At the DFT-r2SCAN level, the (11-20) surface of La2AgSi3 (P-6m2) (6.3 Å film) shows a work function of 3.75 eV.

At the r2SCAN+SOC level, the (1 1 0) surface of Zn5Cu4Rh (P4/mmm) (d_slab = 8.3 Å) shows a density of states within about 0.2 eV of the Fermi level of 0.378 states/eV per atom.

At the r2SCAN+rVV10 level, SnNiSb (R-3m) (remark: doubtful: it includes the strain energy of another functional's geometry) shows an energy of formation of -0.09 eV/atom.

At the HISS level, an atomically thin sheet of CuAgS6 (C2/m) (number of layers: 2) shows a density of states within about 0.2 eV of the Fermi level of 0.258 states/eV per atom.

At the MACE-MPA-0 (machine-learned potential) level, SnAl3Zn4Ca2 (C222) shows an energy of formation of -0.29 eV/atom.

According to r2SCAN+rVV10, a neutral Ni-on-Rh antisite in Rh4Ni (I4/m) (30-atom cell, Rh-rich) (remark: doubtful: it includes the strain energy of another functional's geometry) has a defect formation energy of 0.08 eV.

According to AM05, a neutral Ag antisite on the Pt site (next to 4 Pt and 8 Zn) in Zn2AgPt3 (P4/mmm) (24-atom supercell, referenced to the pure elements) (remark: doubtful: it includes the strain energy of another functional's geometry) has a defect formation energy of 0.72 eV.

According to mBEEF, C substituting for N (next to 3 Mo and 3 Ru) in RuCrMo2N4 (P-3m1) (1 out of 16) (remark: doubtful: it includes the strain energy of another functional's geometry) has a substitution energy of -2.24 eV.

According to rMS-RPBEl, a neutral In vacancy (next to 6 As) in In3PAs2 (P-3m1) (24-atom cell, from the pure elements) (remark: doubtful: it includes the strain energy of another functional's geometry) has a defect formation energy of 1.78 eV.

According to DFT-PBEsol, ordered Ta0.125Nb0.875 (I4/mmm) has a calculated band gap of 0.00 eV.

At the HISS level, a thin film exposing the (11-20) face of BeK2Rb2As2 (film thickness ~8 Å, plane indexed on the ordered lattice) shows a calculated band gap of 0.89 eV.

At the DFT-r2SCAN level, Bi substituting for Te (site 4 of 7) in Cd2Hg4ZnTe7 (Cm) (1 in 21) (remark: doubtful: two programs disagree under PBEsol) shows a lattice constant c of 26.49 Å.

According to DFT-PBEsol, Fe7Si (I4/mmm) has a lowest optical phonon at the zone centre (negative if imaginary) of 186.0 cm⁻¹.

According to DFT-HSE06, the (0001) surface of RbMo3Se3 (P63/m) (8.9 Å film) has an electron affinity of 4.03 eV.

According to r2SCAN+SOC, the (1 0 0) surface of SnCdRb2Te4 (I-42m) (d_slab = 8.8 Å) (remark: doubtful: it includes the strain energy of another functional's geometry) has a surface energy of 0.19 J/m2.

According to DFT-PBEsol, a neutral Ge vacancy (site 3 of 7) in ordered Si0.5Ge0.5 (P1) (28-atom cell, Si-rich growth conditions) has a defect formation energy of 3.19 eV.

At the DFT-PBEsol level, Au substituting for Ru in Al4Ni3Ru (Cmmm) (1 out of 4) shows a substitution energy of 1.01 eV.

At the DFT-PBEsol level, Y substituting for La (next to 8 Co, 6 Ge, 4 La and 4 P) in Co4La2Ge3P (P4mm) (1 out of 6) shows a density of states within about 0.4 eV of the Fermi level of 0.759 states/eV per atom, a spin polarisation near the Fermi level of 8.80 %, a net spin moment of the cell of 3.507 μB and a largest spin moment on one atom of 0.565 μB.

According to OFR2, Ba4Pt8As3P (C222) has an energy of formation of -0.83 eV/atom.

At the DFT-PBEsol level, a neutral interstitial H atom in SnPt3Sr2 (R-3m) (cell size N_atoms = 24) shows a density of states within about 0.4 eV of the Fermi level of 0.432 states/eV per atom.

At the HLE16 level, the (1 0 0) surface of Ag2SiSe3 (Cmc21) (d_slab = 18.0 Å) shows an electron affinity of 5.21 eV.

At the DFT-r2SCAN level, a neutral native O interstitial in MoBaSbO6 (P312) (cell size N_atoms = 27) shows a density of states within about 0.4 eV of the Fermi level of 0.108 states/eV per atom.

According to MACE-MPA-0 (machine-learned potential), SnPd2Sc2 (R-3m) has a bulk modulus of 90 GPa.

According to MS1, ordered PbSnTe1.5S0.5 (P4/mmm) has a volume of 31.3 Å³/atom.

According to DFT-r2SCAN, S substituting for N (site 5 of 7) in InGa2Al4N7 (R3m) (1 in 21) has a calculated widest gap near the Fermi level of 1.301 eV and a calculated gap between filled and empty levels of 0.000 eV.

According to BLYP+D3, ordered CuAl0.25Ga0.75Se0.5Te1.5 (P1) (remark: doubtful: it includes the strain energy of another functional's geometry) has an energy of mixing from Cu2Ga2SeTe3 and Cu2Al2SeTe3 in the Cm structure of 0.213 meV/atom.

According to SevenNet-0 (machine-learned potential), GaPdO2 (R-3m) (remark: without LO-TO splitting) has a top optical phonon of 637 cm-1.

According to DFT-PBEsol, Cu substituting for Au (site 1 of 3) in AlAu3Y4 (Pmm2) (1 out of 12) has a density of states within about 0.4 eV of the Fermi level of 0.859 states/eV per atom.

At the DFT-PBEsol level, Au substituting for Nb in Co2Nb (Fd-3m) (1 out of 8) shows a substitution energy of 0.40 eV.

At the DFT-r2SCAN level, Cu3Zr (P63/mmc) shows an energy of formation of -0.08 eV/atom.

According to DFT-r2SCAN, W4Mo (I4/m) has a lattice constant a of 7.077 Å and a lattice constant c of 3.167 Å.

At the SCAN level, Bi substituting for Sn (site 2 of 2) in Sn2Ru2LaCa (P4mm) (1 out of 8) (remark: doubtful: it includes the strain energy of another functional's geometry) shows a substitution energy of 0.39 eV.